crystal & space group & theory & interband ε2 (0.5 eV) & interband ε2 (0.75 eV) & interband ε2 (1 eV) & interband ε2 (1.25 eV) & interband ε2 (1.5 eV) & interband ε2 (2 eV) \\
\hline
CuZn$_2$ & No. 12 & r2SCAN & 67 & 21 & 7.7 & 3.8 & 2.5 & 6.4 \\
Fe$_5$Ni$_2$ & No. 139 & r2SCAN & 41 & 27 & 23 & 23 & 23 & 22 \\